Computed values

At the DFT (PBEsol) level, trigonal I1 Mg1 Sb1 Zn1 (P3m1, No. 156) shows a softest optical mode frequency at q = 0 (negative if unstable) of 30.30 cm⁻¹. According to DFT-LDA, Ca2PCl (P3m1) has a softest optical mode frequency at q = 0 (negative if unstable) of 106.5 cm⁻¹. According to EAM (force field), Fe3PtNi2 (C2/m) has a softest optical mode frequency at q = 0 (negative if unstable) of 113.6 cm⁻¹. According to DFT (PBEsol), trigonal La1 O3 Y1 (P-3m1, No. 164) ((10-10) biaxial strain, ε = +0.5%) has a softest optical mode frequency at q = 0 (negative if unstable) of 70.17 cm⁻¹. According to DFT (PBEsol), tetragonal In1 Nb1 O4 (P-4m2, No. 115) has a softest optical mode frequency at q = 0 (negative if unstable) of -58.63 cm⁻¹ and an average electronic part of the relative permittivity of 6.601. At the DFT (PBEsol) level, an atomically thin sheet of ordered SnS0.5Se0.5 (at the lattice parameters of Pb2SSe) shows a softest optical mode frequency at q = 0 (negative if unstable) of 43.36 cm⁻¹. At the SevenNet-l3i5 (machine-learned potential) level, Pb2Si2CGe3 (Cmm2) shows a softest optical mode frequency at q = 0 (negative if unstable) of 39.41 cm⁻¹. According to DFT-LDA, tetragonal In3 P2 Sb1 (I-4m2, No. 119) has a softest optical mode frequency at q = 0 (negative if unstable) of 40.88 cm⁻¹. According to PET-MAD-S 1.6 (machine-learned potential), spinel MgAl2S4 has a softest optical mode frequency at q = 0 (negative if unstable) of 138.6 cm⁻¹. At the DFT-LDA level, A15 V3Si (Pm-3n, No. 223) ((111) biaxial strain, ε = +1%) shows a softest optical mode frequency at q = 0 (negative if unstable) of 143.1 cm⁻¹. At the DFT (PBEsol) level, a sheet of Mo2Te3S (+2.4% biaxial strain in its plane) shows a softest optical mode frequency at q = 0 (negative if unstable) of 83.19 cm⁻¹. According to DFT (PBE), La2Si2O7 (Fd-3m) (-2.4% uniaxial strain along [001], other dimensions held) has a softest optical mode frequency at q = 0 (negative if unstable) of 40.37 cm⁻¹. At the DFT (PBEsol) level, WC-type HfS (P-6m2, No. 187) shows a softest optical mode frequency at q = 0 (negative if unstable) of 314.2 cm⁻¹. At the MACE-MPA-0 (machine-learned potential) level, hexagonal Ge2 Ir3 La1 (P6/mmm, No. 191) shows a softest optical mode frequency at q = 0 (negative if unstable) of 45.10 cm⁻¹. According to PET-MAD-S 1.6 (machine-learned potential), Cs2PtH3F3 (Fmm2) has a softest optical mode frequency at q = 0 (negative if unstable) of 68.76 cm⁻¹. At the PBE+U level, tetragonal ordered Ba0.5Ca0.5TiO3 (I-42m, No. 121) shows a softest optical mode frequency at q = 0 (negative if unstable) of -61.91 cm⁻¹. According to DFT (r2SCAN), hexagonal Co1 Sb6 Te2 (P-62m, No. 189) has a softest optical mode frequency at q = 0 (negative if unstable) of -80.65 cm⁻¹. At the DFT (PBE) level, cubic Al1 C1 Ni3 (Pm-3m, No. 221) (at the lattice parameters of MgCNi3) shows a softest optical mode frequency at q = 0 (negative if unstable) of 95.78 cm⁻¹. At the PET-OMat-S (machine-learned potential) level, tetragonal Cl6 Cs2 Pb1 Sn1 (P4/mmm, No. 123) shows a softest optical mode frequency at q = 0 (negative if unstable) of -70.88 cm⁻¹. According to PBE+D3(BJ), 1T-SnSe2 (P-3m1, No. 164) (-3% [1-100] uniaxial strain) has a softest optical mode frequency at q = 0 (negative if unstable) of 121.2 cm⁻¹. According to DFT (PBE), orthorhombic Mg1 Mn1 S1 Se1 (Pmm2, No. 25) (remark: not the ground state) has a softest optical mode frequency at q = 0 (negative if unstable) of 82.54 cm⁻¹. According to Tersoff (force field), rhombohedral ordered Ge0.25Si0.75 (R3m, No. 160) ((0001) biaxial strain, ε = +2%) has a softest optical mode frequency at q = 0 (negative if unstable) of 139.3 cm⁻¹. At the MACE-MPA-0 (machine-learned potential) level, Ti3Pt3GeSi2 (P-6) shows a softest optical mode frequency at q = 0 (negative if unstable) of 60.40 cm⁻¹. According to MACE-MPA-0 (machine-learned potential), monoclinic Co3 Ni2 Si10 (C2/m, No. 12) has a softest optical mode frequency at q = 0 (negative if unstable) of 109.1 cm⁻¹. At the DFT (r2SCAN) level, trigonal Al1 B1 N3 Sc1 (P3m1, No. 156) (at the lattice parameters of GaAlBN3) shows a softest optical mode frequency at q = 0 (negative if unstable) of -87.12 cm⁻¹. At the MACE-MPA-0 (machine-learned potential) level, orthorhombic Mo1 N3 W2 (Amm2, No. 38) shows a softest optical mode frequency at q = 0 (negative if unstable) of 114.3 cm⁻¹. According to DFT (PBE), Pb2SnTiO6 (P4mm) has a softest optical mode frequency at q = 0 (negative if unstable) of 22.16 cm⁻¹. According to DFT (PBEsol), SnSi4C5 (P3m1) (+4.5% uniaxial strain along [11-20]) has a softest optical mode frequency at q = 0 (negative if unstable) of 97.46 cm⁻¹, an average electronic part of the relative permittivity of 7.810 and a long-wavelength refractive index n∞ averaged over polarisation directions of 2.795. At the MACE-MPA-0 (machine-learned potential) level, tetragonal Ru2 Ta1 Ti1 (P4/mmm, No. 123) shows a softest optical mode frequency at q = 0 (negative if unstable) of 99.40 cm⁻¹. According to DFT (PBE), B2 YZn (+2% equibiaxial strain in (111), other strain components zero) has a softest optical mode frequency at q = 0 (negative if unstable) of 135.4 cm⁻¹. According to DFT (PBEsol), tetragonal ordered Si0.25Ge0.75 (P-4m2, No. 115) ((001) biaxial strain, ε = +3.6%) has a softest optical mode frequency at q = 0 (negative if unstable) of 83.39 cm⁻¹. At the PET-OMat-S (machine-learned potential) level, tetragonal Co1 Mn1 O6 Sr2 (P4/mmm, No. 123) shows a softest optical mode frequency at q = 0 (negative if unstable) of 107.7 cm⁻¹.